Calculated properties

Task: estimate the PBEsol result for orthorhombic Ag₃ICl₂ [Cmcm].
Answer: density 6.35 g/cm³

Q: What does r2SCAN give for hexagonal CaTaB₄ [P6/mmm]?
A: The magnetic moment is 0.00 μB per atom.

Task: estimate the PBE result for the (111) L12 Pt₃In surface [Pm3̄m].
Answer: work function 4.87 eV

Task: estimate the r2SCAN result for hexagonal MgCo₆P₄ [P6̄m2].
Answer: formation energy -0.54 eV per atom